{"formula": "La2RuIn", "sg": "Cmcm, #63", "xc": "DFT-r2SCAN", "lanthanum electric field gradient (Vzz) [×10²¹ V/m²]": -6.42, "asymmetry parameter η of the La EFG tensor": 0.22, "magnitude of the La quadrupole coupling constant [MHz]": 32.0, "highest nuclear quadrupole resonance frequency of lanthanum [MHz]": 6.82, "ruthenium electric field gradient (Vzz) [×10²¹ V/m²]": -15.2, "asymmetry parameter η of the Ru EFG tensor": 0.14}
{"formula": "Ba3Au4Zn2Al2", "sg": "P-3m1, #164", "xc": "DFT-r2SCAN", "zinc electric field gradient (Vzz) [×10²¹ V/m²]": 8.72, "asymmetry parameter η of the Zn EFG tensor": 0.00, "magnitude of the Zn quadrupole coupling constant [MHz]": 25.7, "highest nuclear quadrupole resonance frequency of zinc [MHz]": 7.72, "aluminum electric field gradient (Vzz) [×10²¹ V/m²]": -0.35, "asymmetry parameter η of the Al EFG tensor": 0.00}
{"formula": "TlBa2O3Br", "sg": "P4/nmm, #129", "xc": "DFT-r2SCAN", "thallium electric field gradient (Vzz) [×10²¹ V/m²]": 6.66, "asymmetry parameter η of the Tl EFG tensor": 0.00, "bromine electric field gradient (Vzz) [×10²¹ V/m²]": 3.40, "asymmetry parameter η of the Br EFG tensor": 0.00, "magnitude of the Br quadrupole coupling constant [MHz]": 25.4, "highest nuclear quadrupole resonance frequency of bromine [MHz]": 12.7}
{"formula": "Li2CuAt3", "sg": "Cc", "xc": "r²SCAN+rVV10", "copper electric field gradient (Vzz) [×10²¹ V/m²]": -0.22, "asymmetry parameter η of the Cu EFG tensor": 0.25, "magnitude of the Cu quadrupole coupling constant [MHz]": 1.18, "highest nuclear quadrupole resonance frequency of copper [MHz]": 0.596}
{"formula": "BaCdPH", "sg": "R-3m, #166", "xc": "DFT-r2SCAN", "cadmium electric field gradient (Vzz) [×10²¹ V/m²]": 1.59, "asymmetry parameter η of the Cd EFG tensor": 0.00, "phosphorus electric field gradient (Vzz) [×10²¹ V/m²]": -5.52, "asymmetry parameter η of the P EFG tensor": 0.00, "hydrogen electric field gradient (Vzz) [×10²¹ V/m²]": 0.26, "asymmetry parameter η of the H EFG tensor": 0.00}
{"formula": "Na4Sn2Si3O12", "sg": "R-3c", "xc": "DFT-r2SCAN", "tin electric field gradient (Vzz) [×10²¹ V/m²]": 3.18, "asymmetry parameter η of the Sn EFG tensor": 0.00, "silicon electric field gradient (Vzz) [×10²¹ V/m²]": 0.76, "asymmetry parameter η of the Si EFG tensor": 0.50}
{"formula": "Ra2LuPuO6", "sg": "Fm-3m, #225", "xc": "r²SCAN+U", "radium electric field gradient (Vzz) [×10²¹ V/m²]": 0.006, "asymmetry parameter η of the Ra EFG tensor": 0.00, "lutetium electric field gradient (Vzz) [×10²¹ V/m²]": 0.014, "asymmetry parameter η of the Lu EFG tensor": 0.00, "magnitude of the Lu quadrupole coupling constant [MHz]": 1.22, "highest nuclear quadrupole resonance frequency of lutetium [MHz]": 0.261}
{"formula": "Rb2GaPu3O12", "sg": "C2/m, #12", "xc": "r²SCAN+U", "rubidium electric field gradient (Vzz) [×10²¹ V/m²]": -0.48, "asymmetry parameter η of the Rb EFG tensor": 0.54, "magnitude of the Rb quadrupole coupling constant [MHz]": 1.55, "highest nuclear quadrupole resonance frequency of rubidium [MHz]": 0.812, "gallium electric field gradient (Vzz) [×10²¹ V/m²]": -6.25, "asymmetry parameter η of the Ga EFG tensor": 0.05}
{"formula": "CaPa2S6", "sg": "P-31m, #162", "xc": "r²SCAN+rVV10", "calcium electric field gradient (Vzz) [×10²¹ V/m²]": 0.55, "asymmetry parameter η of the Ca EFG tensor": 0.00, "magnitude of the Ca quadrupole coupling constant [MHz]": 0.543, "highest nuclear quadrupole resonance frequency of calcium [MHz]": 0.116, "protactinium electric field gradient (Vzz) [×10²¹ V/m²]": 15.1, "asymmetry parameter η of the Pa EFG tensor": 0.00}
{"formula": "Mg2AgIn", "sg": "I4/mmm, #139", "xc": "DFT-r2SCAN", "magnesium electric field gradient (Vzz) [×10²¹ V/m²]": 0.25, "asymmetry parameter η of the Mg EFG tensor": 0.00, "magnitude of the Mg quadrupole coupling constant [MHz]": 1.20, "highest nuclear quadrupole resonance frequency of magnesium [MHz]": 0.360, "silver electric field gradient (Vzz) [×10²¹ V/m²]": 2.18, "asymmetry parameter η of the Ag EFG tensor": 0.00}
{"formula": "Ti8PdZn3", "sg": "P4/mmm, #123", "xc": "DFT-r2SCAN", "palladium electric field gradient (Vzz) [×10²¹ V/m²]": -7.76, "asymmetry parameter η of the Pd EFG tensor": 0.00, "magnitude of the Pd quadrupole coupling constant [MHz]": 124, "highest nuclear quadrupole resonance frequency of palladium [MHz]": 37.1}
{"formula": "Sr2FePdO6", "sg": "R-3, #148", "xc": "r²SCAN+U", "strontium electric field gradient (Vzz) [×10²¹ V/m²]": 2.66, "asymmetry parameter η of the Sr EFG tensor": 0.00, "magnitude of the Sr quadrupole coupling constant [MHz]": 19.6, "highest nuclear quadrupole resonance frequency of strontium [MHz]": 3.26, "iron electric field gradient (Vzz) [×10²¹ V/m²]": 0.41, "asymmetry parameter η of the Fe EFG tensor": 0.00}
{"formula": "Ti2FeNi", "sg": "P4/mmm, #123", "xc": "DFT-r2SCAN", "titanium electric field gradient (Vzz) [×10²¹ V/m²]": 1.16, "asymmetry parameter η of the Ti EFG tensor": 0.65, "magnitude of the Ti quadrupole coupling constant [MHz]": 6.94, "highest nuclear quadrupole resonance frequency of titanium [MHz]": 1.42, "iron electric field gradient (Vzz) [×10²¹ V/m²]": -1.93, "asymmetry parameter η of the Fe EFG tensor": 0.00}
{"formula": "MgRh3", "sg": "I4/mmm", "xc": "DFT-r2SCAN", "magnesium electric field gradient (Vzz) [×10²¹ V/m²]": 0.09, "asymmetry parameter η of the Mg EFG tensor": 0.00, "magnitude of the Mg quadrupole coupling constant [MHz]": 0.416, "highest nuclear quadrupole resonance frequency of magnesium [MHz]": 0.125}
{"formula": "CsEuMnO3", "sg": "Cmcm, #63", "xc": "r²SCAN+U", "cesium electric field gradient (Vzz) [×10²¹ V/m²]": 9.29, "asymmetry parameter η of the Cs EFG tensor": 0.03, "magnitude of the Cs quadrupole coupling constant [MHz]": 0.770, "highest nuclear quadrupole resonance frequency of cesium [MHz]": 0.165, "manganese electric field gradient (Vzz) [×10²¹ V/m²]": -8.81, "asymmetry parameter η of the Mn EFG tensor": 0.69}
{"formula": "Cs6RaCl8", "sg": "Fm-3m", "xc": "r²SCAN+rVV10", "cesium electric field gradient (Vzz) [×10²¹ V/m²]": 2.37, "asymmetry parameter η of the Cs EFG tensor": 0.78, "magnitude of the Cs quadrupole coupling constant [MHz]": 0.197, "highest nuclear quadrupole resonance frequency of cesium [MHz]": 0.039, "radium electric field gradient (Vzz) [×10²¹ V/m²]": 0.00}